Computed values

DFT-PBE predicts that the (100) surface of Au3Bi [Pmmn] (9.3 Å film) has an E$_{surf}$ of 0.6 J/m².